Simulation summary

[RPBE//rev-vdW-DF2] the reaction CH2C(O)CHCCCH* → CH2C(O)CHCC* + CH* on Rh(100) (remark: not checked against measurements): energy change of the surface reaction, each species adsorbed on its own = -0.62 eV
[rev-vdW-DF2] reaction Ni(dmap)2* + H* → Ni(dmap)* + Hdmap* on Ni/Si-terminated NiSi(010) (axes b < a < c), Hdmap: 1-dimethylamino-2-propanol, dmap: 1-dimethylamino-2-propoxide (remark: this method puts whole depositions too far uphill): energy change of the surface reaction, each species adsorbed on its own = -0.87 eV
[r2SCAN+rVV10//rev-vdW-DF2] breakdown of CHC already adsorbed on Al-terminated Ni₂Al₃(101̄1) into CH* and adsorbed C (remark: not checked against measurements): energy change of the surface reaction, each species adsorbed on its own = -1.87 eV
[rev-vdW-DF2] CHCHCCHCCH* + O* → CHCHCCHCC* + OH* step on the (100) surface of Ir (remark: not checked against measurements): energy change of the surface reaction, each species adsorbed on its own = 0.16 eV
[r2SCAN+rVV10//rev-vdW-DF2] N₂O* → NO* + N* over Mo(110) carrying 1.1 PhMe/nm², cell cross-section 1.75 nm^2 (remark: not checked against measurements; an adsorbed state may be short-lived; it may split as it lands): energy change of the surface reaction, each species adsorbed on its own = -2.85 eV
[rev-vdW-DF2//r2SCAN+rVV10] bare wurtzite ZnO(10-10), etch step *OH + *OH → *O + H2O(g) (H2O forming from OH and a neighbouring OH; once the site has reacted with 2 HF), 1.34 nm² cell (remark: not checked against measurements; the initial surface may have a lower form): reaction energy to separated products = 2.09 eV, energy change to the adsorbed products prior to desorption = 0.49 eV
[RPBE//rev-vdW-DF2] loss of one Cl atom from adsorbed SiClN(CH₃)₂ to the Co/Si-terminated CoSi₂(110) surface, leaving SiN(CH₃)₂* and Cl* (remark: not checked against measurements): energy change of the surface reaction, each species adsorbed on its own = -0.59 eV
[RPBE//rev-vdW-DF2] reaction Ti(HN(CH3)2)(N(CH3)2)2CpN* → Ti(N(CH3)2)2CpN* + HN(CH3)2* on N/Ti-terminated TiN(100) (remark: this method puts whole depositions too far uphill): energy change of the surface reaction, each species adsorbed on its own = -0.36 eV
[RPBE//rev-vdW-DF2] reaction step from Al(CH₃)₃* and WBr₅* to Al(CH₃)₃Br* and WBr₄* on the W(110) facet (remark: this method puts whole depositions too far uphill; a bond is so stretched that an adsorbate may be little more than its pieces): energy change of the surface reaction, each species adsorbed on its own = -1.08 eV
[RPBE//r2SCAN+rVV10] unpassivated Cu₂O(111) surface, etch step Br2(g) → 2 Br (each on 1 Cu), with the surface's Cu-Cu formed, and Cu-Cu and Cu-Cu parted (Br2 breaking its Br-Br bond), supercell cross-section 1.24 nm² (remark: not checked against measurements; the surface is metastable, as it has a lower form): ΔE_rxn from isolated reactants to product = -2.68 eV
[RPBE//r2SCAN+rVV10] F-Si(100) surface (2×1, 1 F on each dimer atom), etch step (*Si)2(*SiF)Si• + SF4(g) → (*Si)2(*SiF)SiF + SF3(g) (the dangling bond taking F from SF4), supercell cross-section 1.18 nm² (remark: not checked against measurements; a structure isn't fully relaxed): energy of the separated products relative to the separated reactants = -1.66 eV, desorption energy E_des of the volatile product = -0.19 eV
[RPBE//r2SCAN+rVV10] β-Si₃N₄(0001) with 6.0 × 10¹⁴ NH₂/cm² and 6.0 × 10¹⁴ NH/cm², etch step (*N)2SiF2 + CHF3(g) → (*N)SiF3 + *N(CHF2) (CHF3 breaking the Si-N back bond; once the site has reacted with 1 HF; the site also has a dative bond to *NH2), supercell cross-section 1.50 nm² (remark: not checked against measurements; other bonds change too): reaction energy from separated reactants to product at the most favorable site found = 1.35 eV